Within r2SCAN ΔSCF on r2SCAN+rVV10 geometries, a surface Al atom (bonded to 3 O and Cl, and to O of the adsorbate; 1.8 Å below the adsorbate-free surface's top heavy atom) beside the adsorbed product of the step O-H* + AlMe2(OiPr) → O-AlMe(OiPr)* + CH4 on chlorinated (0001) surface of α-Al$_{2}$O$_{3}$ carrying 5.1 terminal (singly bonded) Cl and 5.1 bridging OH per nm² (surface coverage 0.73 nm⁻²) (remark: its lab check passed, but had no case like this; the product may have lower forms) is found to have a binding energy offset of the aluminum 2p3/2 photoemission peak from the substrate's own peak of 0.37 eV, an Al 2p3/2 CLS in the initial-state approximation, relative to the substrate peak of 0.30 eV and an Al 2p3/2 final-state shift vs. the substrate line of 0.07 eV.